First-principles data

Zr migration by the vacancy mechanism in OsAl in Pm-3m (on Al's site, paired with a vacancy of Al) was studied in DFT (r2SCAN), where its Bader charge on Zr at the saddle point equals 1.66 e, its magnetic moment of Zr at the transition state equals 0 μB, its V_rel (saddle point) equals 10.1 Å³, its shortest Zr-Os interatomic distance at the saddle point equals 2.67 Å and its shortest Zr-Al interatomic distance at the saddle point equals 2.99 Å. Within r2SCAN on r2SCAN+rVV10 geometries, a Zr atom (in C9H17N2Zr; bonded to 2 N and 5 C, and to 2 O of the surface) of the adsorbed product of the step O-H* + ZrCp(NMe2)3 → O-Zr(C5H5)(NMe2)2* + HNMe2 on hydroxylated m-HfO2(-111) with 2.3 terminal OH, 2.3 bridging OH and 2.3 H2O per nm² (0.76 nm⁻² coverage) (remark: the product may have lower forms) is found to have a Bader effective charge of zirconium in the ground state of 2.39 e, a Bader charge on core-ionised Zr, counting the hole's positive charge of 2.28 e and an extra electrons in the adsorbate's Bader volumes with the core hole relative to the ground state (overestimate of charge transfer) of 0.22. Within r2SCAN on r2SCAN+rVV10 geometries, a Zr atom (in C6H18N3Zr; bonded to 3 N, and to 3 O of the surface) of the adsorbed product of the step O-H* + Zr(NMe2)4 → O-Zr(NMe2)3* + HNMe2 on hydroxyl-covered hexagonal La2O3(0001) bearing 10.0 OH groups per square nanometer (0.83 nm⁻² coverage) (remark: one of several forms of this termination; the surface is metastable, as it has a lower form; the product may have lower forms; a little less sure, as it converged slowly) is found to have a Bader charge on core-ionised Zr, counting the hole's positive charge of 2.46 e and an extra electrons in the adsorbate's Bader volumes with the core hole relative to the ground state (overestimate of charge transfer) of 0.36. Within DFT (r2SCAN), zirconium diffusion by exchange with a vacancy in dinickel silicide in Pnma (substitutional on the Ni site, paired with a Ni vacancy, b < a < c setting) is found to have a Bader charge on Zr at the saddle point of 1.51 e, a magnetic moment of Zr at the transition state of 0 μB, a V_rel (saddle point) of 14.1 Å³, a shortest Zr-Si interatomic distance at the saddle point of 2.55 Å and a shortest Zr-Ni interatomic distance at the saddle point of 2.57 Å. A surface Zr atom (bonded to 5 O, and to F of the adsorbate; 0.7 Å below the adsorbate-free surface's top heavy atom) beside the adsorbed product of the step WF5* → WF4* + F* (earlier: WF6 dissociates at its bond to F) on bare monoclinic ZrO2(-111) (coverage 0.75 per nm²) was studied in r2SCAN on r2SCAN+rVV10 geometries (remark: the product may have lower forms), where its Bader effective charge of zirconium in the ground state equals 2.65 e and its Bader charge on core-ionised Zr, counting the hole's positive charge equals 2.73 e. Al on Si's site next to interstitial H in ZrSiO4 in I41/amd (charge 0) was studied in DFT (r2SCAN), where its Bader atomic charge at a single Zr site (distance to defect centre: 3.8 Å) equals 2.75 e, its Bader atomic charge at a single Zr site (distance to defect centre: 4.4 Å) equals 2.74 e and its Bader atomic charge at a single O site (distance to defect centre: 4.9 Å) equals -1.47 e. Within DFT (r2SCAN), an extra Zr atom in amorphous Ni60Nb40 (relaxed from the largest voids, mean over sites) (remark: a learned potential made the glass) is found to have a Q_B(Zr) at the TS of the lowest-E_a hop of 1.22 e, a volume assigned to zirconium by Bader partitioning at the transition state of the lowest-activation-energy hop of 13.8 Å³, a magnetic moment of Zr at the easiest hop's saddle of 0 μB and a shortest interatomic distance to Zr at the saddle point of the minimum-barrier jump of 2.49 Å. Zr_i in amorphous TaC (largest interstitial voids as initial sites, relaxed, arithmetic mean over sites) was studied in DFT (r2SCAN) (remark: a learned potential made the glass), where its Q_B(Zr) at the TS of the lowest-E_a hop equals 1.60 e, its volume assigned to zirconium by Bader partitioning at the transition state of the lowest-activation-energy hop equals 13.2 Å³, its magnetic moment of Zr at the easiest hop's saddle equals 0 μB and its shortest interatomic distance to Zr at the saddle point of the minimum-barrier jump equals 2.16 Å. A Zr atom (in C9H17N2Zr; bonded to 2 N and 5 C, and to 3 O of the surface) of the adsorbed product of the step O-H* + ZrCp(NMe2)3 → O-Zr(C5H5)(NMe2)2* + HNMe2 on hydroxylated β-Ga2O3(010) at a terminal OH coverage of 5.8 nm⁻² and a bridging OH coverage of 5.8 nm⁻² (0.73 nm⁻² coverage) was studied in r2SCAN on r2SCAN+rVV10 geometries (remark: the product may have lower forms), where its Bader effective charge of zirconium in the ground state equals 2.42 e, its Bader charge on core-ionised Zr, counting the hole's positive charge equals 2.32 e and its extra electrons in the adsorbate's Bader volumes with the core hole relative to the ground state (overestimate of charge transfer) equals 0.31. A Zr atom (in C11H24N3Zr; bonded to 3 N and 5 C, and to O of the surface) of reacted ZrCp(NMe2)3 (turned into C11H24N3Zr (with H from the slab, on O)) on Al2O3 (amorphous, 7.2 surface OH per nm²) (0.45 nm⁻² coverage) was studied in r2SCAN on r2SCAN+rVV10 geometries (remark: one small patch, and a learned potential made the glass; the surface is metastable, as it has a lower form; other products may be lower), where its Bader effective charge of zirconium in the ground state equals 2.33 e, its Bader charge on core-ionised Zr, counting the hole's positive charge equals 2.21 e and its extra electrons in the adsorbate's Bader volumes with the core hole relative to the ground state (overestimate of charge transfer) equals 0.16. Within DFT (r2SCAN), a germanium–zirconium defect pair (Ge_Y–Zr_Y) in C-type yttria (charge -2, on the Y site with 6 O at 2.25 to 2.33 Å and the Y site with 6 O at 2.28 Å, atom: Zr with 6 O at 1.97 to 2.26 Å, part of the defect) is found to have a ground-state partial charge on zirconium from Bader analysis of 2.61 e.